Computed values

Crystal	System	Method	Remark	Mean Zn nearest-neighbour bond length [Å]	Zn off-center displacement [Å]	Mean nearest-neighbour distance at the substitution site in the pristine host [Å]
Si:Zn (Fd-3m, [Zn] = 7.7×10²⁰ cm⁻³, 1.56% of Si sites)	periodic array of neutral dopants, at the undoped r2SCAN lattice, site symmetry -43m	r²SCAN	not checked against measurements	2.375	0.00	2.357